Computed values

1. TiSi2 (space group Fddd), interstitial Br, most stable site, Br takes a site of Si and pushes that atom out, Br next to 5 Ti and 10 Si, host Si displaced off the lattice sites, Br taken from HBr with release of H2: RPBE on rescaled r2SCAN geometries (remark: not checked against measurements) solution energy (without zero-point energy) 4.80 eV, solution energy (with zero-point energy from r2SCAN) 4.81 eV
2. Ta at the Σ11(332)[1-10] STGB in bcc Mo, areal solute density 1.07 atoms/nm²: RPBE (remark: the same calculation in r2SCAN missed its lab check) segregation energy from its most stable site in bulk Mo (negative if bound) (most stable site) -0.11 eV
3. hydrogen interstitial in the subsurface region of θ-CuAl2(001) (Al-terminated), weakest-bound H at 9.6 atoms/nm² (7/cell), most stable subsurface site at depth ≤ 2.15 Å, others still adsorbed: r2SCAN+rVV10 on rescaled rev-vdW-DF2 geometries (remark: the same calculation in rev-vdW-DF2 missed its lab check on pure metals) energy relative to H on the surface 0.23 eV
4. a-InGaZnO4, 12 non-hydroxyl O atoms (those within 4 Å of the defect) at interstitial H (charge -1; as a hydroxyl; nearest metals Zn at 2.5 Å, Zn at 2.5 Å, Ga at 2.7 Å, In at 2.9 Å and Ga at 3.0 Å): r²SCAN (remark: not checked against measurements; a learned potential made the glass; it may ionize in a larger cell; metals trap two of the electrons, and in HSE06 such forms are almost never as stable as charge +1; without the cell's charged background, about 0.2 eV higher per unit of positive charge) mean initial-state O 1s binding-energy shift (relative to the same atoms without the defect) -0.05 eV
5. methylated a-SiO2 slab modeling SiOCH, bearing 2.8 Si-CH3 groups and 1.4 OH groups per nm², reaction [C4H9O3P]H* + RuCp2 → [C4H9O3P]Ru(C5H5)* + CpH (RuCp2 = bis(cyclopentadienyl)ruthenium) at a full inhibitor layer of butylphosphonic acid (bound by BuPO3H2 + OH* → PC4H10O3* + H2O; 0.7 per nm²), simulation cell cross-section 1.45 nm²: HSE06-D3(BJ)//r2SCAN+rVV10 (remark: not checked against measurements; one patch of a glass that a learned potential made; the slab may have a lower form) transition-state energy (relative to the separated reactants) 1.60 eV, activation barrier (from the adsorbed state) 2.44 eV, reaction energy (from the separated reactants to the adsorbed products) 0.64 eV, reaction energy (from the separated reactants to the separated products) 1.77 eV
6. layered hexagonal Al0.67Sc0.33N with Ti donors on 18.8% of the cation sublattice and compensating metal-site vacancies on 6.25% of it, flat layers imposed, stress-free, Al20Sc16Ti9N48 SQS supercell, one configuration: LDA (remark: not checked against measurements) lattice constant a 3.444 Å, lattice constant c 4.256 Å
7. gas-phase reaction Sn(allyl)2 → Sn(allyl) + allyl: a collision-limit estimate on CCSD(T)//PBE0-D3(BJ) (remark: not checked against measurements; the program warned about an electronic state) log10 of an upper bound on the high-pressure rate constant in s⁻¹ (200 °C) -1.4, log10 of an upper bound on the high-pressure rate constant in s⁻¹ (300 °C) 2.2, log10 of an upper bound on the high-pressure rate constant in s⁻¹ (400 °C) 4.7
8. gas-phase dissociation Ru(acac)(CO)2⁺ → Ru(CO)2⁺ + acac, acac: acetylacetonato: ωB97M-V//ωB97X-D3(BJ) (remark: not checked against measurements) dissociation energy at 0 K 4.12 eV
9. titanium on hafnium's site in a stack of monoclinic HfO2(001) sandwiched between Ti3AlC(001) electrodes, 3.0 Å from the electrode's outer plane at interface 1, at a site bonded to 6 O, 7.5×10¹³ per cm²: r²SCAN (remark: one site in one model; another form of the defect shifts it differently; only its sign was checked against measurements) shift of the electron barrier (positive if the effective work function rises) 0.18 eV
10. aluminium nitride (AlN) (space group P63mc, #186), antimony on an aluminum site at an I1-type (0001) stacking fault, defect charge of 0: r²SCAN (remark: not checked against measurements; a lower structure may be missing) segregation energy (on the site nearest the fault plane, negative if bound) -0.291 eV, change in the fault energy per 1% of sites (estimated for a dilute random solution) -1.2 mJ/m²
11. Si0.75Ge0.25(001)/SiO2 heterostructure with the Si0.75Ge0.25 epitaxially strained to Si, Si atom (bonded to 3 O at 1.62 to 1.63 Å and 1 Si at 2.33 Å; 0.5 Å into the Si0.75Ge0.25 from the interface) in a stack: HSE06 ΔSCF (remark: atoms' shifts narrowly missed their lab check; one small model of the interface; the alloy is an ordered stand-in; the frozen core made Si's shifts 12% too large in test molecules) core-level Si 2p binding-energy shift (relative to the mean line inside the Si0.75Ge0.25) 2.17 eV
12. amorphous oxide of In and Ga in the atomic ratio 1:2, O atom (bonded to 2 In and 1 Ga; 2.84 Å from the defect) at an O vacancy (charge +2; the missing O was bonded to 2 In and 1 Ga; nearest metals Ga at 2.1 Å, In at 2.4 Å, In at 2.7 Å, Ga at 3.0 Å and Ga at 3.4 Å): r²SCAN (remark: such values missed their lab check; a learned potential made the glass) quadrupole coupling C_Q of ¹⁷O 5.39 MHz, field-gradient asymmetry η 0.56
13. gas-phase dissociation TaCl5(NHMe2)⁺ (in loosely held pieces) → TaCl5⁺ + HNMe2: ωB97M-V//ωB97X-D3(BJ) (remark: not checked against measurements) dissociation energy at 0 K 2.64 eV
14. amorphous In-Ga-Zn-O (In:Ga:Zn = 1:3:2), 24 Zn atoms, no defects, quench #7: HSE06 on r2SCAN geometries (remark: such values missed their lab check; a learned potential made the glass) mean size of the quadrupole coupling C_Q of ⁶⁷Zn (over all) 24.1 MHz, mean size of the quadrupole coupling C_Q of ⁶⁷Zn (over the 21 bonded to 4 O) 25.2 MHz, mean size of the quadrupole coupling C_Q of ⁶⁷Zn (over the 3 bonded to 5 O) 16.8 MHz
15. nitrided SiO2 on the 4H-SiC{0001} faces, C atom (bonded to 4 Si at 1.88 to 1.93 Å; 0.7 Å into the 4H-SiC from the interface at the C face (000-1) of 4H-SiC) in a stack: HSE06 (remark: one small model of the interface) intrinsic-atomic-orbital (IAO) charge of C (ground state) -1.10 e
16. Al substituting for Co at the Σ3 (112)[1-10] symmetric tilt grain boundary in fluorite CoSi2, 2.89 solute atoms per nm²: LAK + Landauer transport (remark: the same calculation in r2SCAN missed its lab check on pure metals' clean boundaries; the solute changed the boundary's structure; may not be converged) specific resistance added to the clean boundary's -0.19 fΩ m², specific resistance 1.61 fΩ m², mean electron reflection probability 56.5 %, Landauer conductance per area 0.3511 ×10¹⁵ S/m²
17. surface reaction CH3CH(CH3)NC(CH3)NC(CH3)CH3* → CH3CH(CH3)NC(CH3)NC(CH2)CH3* + H* on the Ni-terminated δ-Ni2Si(100) surface (axes b < a < c): rev-vdW-DF2 (remark: this method missed its lab check) activation barrier from the adsorbed reactant 0.61 eV, energy of the transition state relative to the gas-phase reactant -1.84 eV
18. CaF2-type PtGa2: PBEsol (remark: not checked against measurements) electron-phonon coupling constant λ 0.663, transport electron-phonon coupling constant λ_tr 0.645, logarithmic average phonon energy ω_log 8.41 meV
19. gas-phase reaction Pt(MeCp)Me3 + SiH4 → Pt(MeCp)HMe2 + SiH3Me: CCSD(T)//PBE0-D3(BJ) (remark: not checked against measurements) reaction enthalpy at 298 K -49.0 kJ/mol
20. gas-phase reaction Ru(C2H5)Cp(CO)2 + SiH(OSiH3)3 → Ru(Si(OSiH3)3)Cp(CO)2 + C2H6, second reactant: a molecular model of a hydride; surface modeled: silica: r2SCAN-D4//ωB97X-D3(BJ) (remark: not checked against measurements; part of the path wasn't followed, so the barrier may be higher; a far lower saddle may exist) activation enthalpy at 298 K (from separated reactants, singlet path) 100.1 kJ/mol
21. bimolecular gas-phase exchange MoO2Cl2 + AlH(CH3)2 → MoH(O)2Cl + Al(CH3)2Cl: transition-state theory with Eckart tunneling on PBE0-D3(BJ)//ωB97X-D3(BJ) (remark: not checked against measurements; in ωB97M-V at 300 °C it's limited by collisions, so only an upper bound; overstated, as the saddle lies below the reactants) log10 of the rate constant in cm³ molecule⁻¹ s⁻¹ (100 °C, high-pressure limit) -9.5, log10 of the rate constant in cm³ molecule⁻¹ s⁻¹ (200 °C, high-pressure limit) -9.4, log10 of the rate constant in cm³ molecule⁻¹ s⁻¹ (300 °C, high-pressure limit) -9.4, log10 of the rate constant in cm³ molecule⁻¹ s⁻¹ (400 °C, high-pressure limit) -9.4
22. antipolar orthorhombic (Pbca) ZrO2 with Ba on 3.12% of the cation sites and compensating vacancies on 1.56% of the O sites, clamped to the polar phase's (001) plane at +2% biaxial strain, in its own lowest orientation, one quasi-random Zr31BaO63 cell: LDA (remark: not checked against measurements) theoretical band gap (counting any defect levels) 3.67 eV
23. 4H-carborundum (space group P63mc, #186), C self-interstitial complexed with a N interstitial defect, 4H structure, net charge +1, Cs-symmetric geometry: RPBE at r2SCAN's lattice bond length C-C (the shortest at the defect) 1.352 Å, bond length N-C (at the defect) 1.430 Å
24. Sc3Ni2Si3 (space group Cmcm), r2SCAN structure, axes a < b < c: LAK ballistic conductance per area (across the (001) plane) 0.203 ×10¹⁵ S/m², ballistic conductance per area (across the (100) plane) 0.298 ×10¹⁵ S/m², ballistic conductance per area (across the (010) plane) 0.292 ×10¹⁵ S/m², ballistic conductance per area (across the (110) plane) 0.298 ×10¹⁵ S/m², ballistic conductance per area (across the (101) plane) 0.290 ×10¹⁵ S/m², ballistic conductance per area (across the (011) plane) 0.263 ×10¹⁵ S/m²